Simulation summary

[PBEsol+U] SnTiPb₂O₆ in P4/mmm, tetragonal: calculated Eg = 2.33 eV
[vdW-DF-cx] Ag₃O in P3̄1m, trigonal: density of states N(E) averaged over approximately EF ± 0.4 eV = 0.220 states/eV per atom
[PBEsol] RbScIn2Cl6 in R3, neutral Cl interstitial, 30-atom cell (remark: doubtful): total magnetic moment per cell = 0.109 Bohr magnetons, maximum spin magnetic moment on a single atom = 0.036 Bohr magnetons
[WC] Ca2Pd4AgSb3 in P-4m2 (remark: doubtful: it includes the strain energy of another functional's geometry): enthalpy of formation = -0.67 eV per atom
[HSE06] ordered Cd₀.₁₂₅Zn₀.₈₇₅S₀.₇₅Te₀.₂₅ in P3m1, trigonal, neutral sulfur-site vacancy (site 6 of 6), 48-atom cell, from the pure elements: E_f = 3.91 eV
[HSE06] PtNiCu6 in C2/m: calculated Eg = 0.00 eV
[r2SCAN+D3(BJ)] (100)-oriented AlIn₂As₃ surface in C2, monoclinic, 6.3 Å film: E_vac − E_CBM = 4.62 eV
[PBEsol] Rh2Sn in Pnma, (001) surface, 4.0 Å film: specific surface energy = 1.79 J m-2
[HSE06] Na₃Fr₂Br₅ in C2/m, monoclinic, neutral interstitial hydrogen atom, 30-atom cell: calculated largest gap near EF = 3.450 eV, calculated E_gap (HOMO-LUMO) = 3.450 eV, total magnetic moment per cell = 1 Bohr magnetons, maximum spin magnetic moment on a single atom = 0.754 Bohr magnetons
[HSE06] (100)-oriented Zn₈PdCa₃ surface in C2/m, monoclinic, 4.4 Å film: WF = 3.31 eV
[HSE06] (100)-oriented NiRhNb surface in Amm2, orthorhombic, 9.6 Å film: calculated Eg = 0.00 eV
[MS-PBEl] Al3GaSe2S2Te2 in P1 (remark: doubtful: it includes the strain energy of another functional's geometry): enthalpy of formation = -0.76 eV per atom
[HSE12s] (110)-oriented CuAu₂Sc₃ surface in P4/mmm, tetragonal, 9.4 Å film: calculated Eg = 0.00 eV
[PBEsol] Sn₄AgAuNiCo in Cm, monoclinic: volume per atom = 19.1 Å³/atom
[PBEsol] Zn₃AgAu₁₂ in P4/mmm, tetragonal, neutral gold-site vacancy (site 2 of 5), 32-atom cell, from the pure elements: E_f = 0.59 eV
[r2SCAN] (010)-oriented RhScGe surface in Pnma, orthorhombic, 4.1 Å film: mean nearest-neighbour (NN) spacing = 2.489 Å, height difference between the highest and lowest nuclei in the film = 2.822 Å, smallest interatomic separation = 2.479 Å